Simulation summary

Within HSE06 hybrid DFT, NiPd₅ (P4/mmm) is found to have a density of states within about 0.2 eV of the Fermi energy of 0.542 states/eV per atom, a spin polarization near the Fermi level of -68.08 % and a maximum site-projected spin moment of 1.369 μ_B. Within DFT-LDA, AuAgIn (I4mm) (remark: doubtful: it includes the strain energy of another functional's geometry) is found to have an enthalpy of formation of -0.1 eV per atom. Within HISS, a (010)-oriented surface of O₃SnZn (Pnc2) (3.9-Å-thick slab) is found to have an ionization energy of 7.7 eV. B substituting for C (B_C) in C₂SSiTi₄ (P-6m2) (substitution level 1/8) was studied in HSE06 hybrid DFT, where its density of states within about 0.4 eV of the Fermi energy equals 0.264 states/eV per atom. GaMgZn (P-6m2) was studied in PBEsol+D3(BJ) (remark: doubtful: it includes the strain energy of another functional's geometry), where its enthalpy of formation equals -0.1 eV per atom. CaSn2Ge2O9 (C2) was studied in MACE-MPA-0 (machine-learned potential), where its volume per atom equals 14 Å³/atom. Within HSE06 hybrid DFT, a neutral Cl vacancy in K2AgVCl6 (P-3m1) (30-atom cell) (remark: doubtful: the average over energy may be far from the value at the Fermi level itself, and can even change the other way) is found to have a density of states within about 0.4 eV of the Fermi energy of 0.184 states/eV per atom and a spin polarization near the Fermi level of 100 %. Within r2SCAN+rVV10, BiBr₄Te₂ (P-1) is found to have a volume per atom of 35 Å³/atom. Within mBEEF, CaGeIr₂Ti (I-4m2) (remark: doubtful: it includes the strain energy of another functional's geometry) is found to have an enthalpy of formation of -0.7 eV per atom. Within SG4, a (100)-oriented surface of AsGa₅P₂Sb₂ (Imm2) (8.1-Å-thick slab) is found to have an ionization energy of 4.5 eV. NOSc₂ (C2/c) was studied in HSE06 hybrid DFT, where its density of states within about 0.4 eV of the Fermi energy equals 0.215 states/eV per atom. Within DD-r2SCANH, Sb substituting for Te (Sb_Te) (site 2 of 2) in Ag₂Ga₂SeTe₃ (C2) (substitution level 1/12) is found to have a theoretical largest energy gap near the Fermi level of 0.509 eV, a theoretical E_gap (HOMO-LUMO) of 0.441 eV, a net spin magnetization integrated over the cell of 0.999 μ_B and a maximum site-projected spin moment of 0.378 μ_B.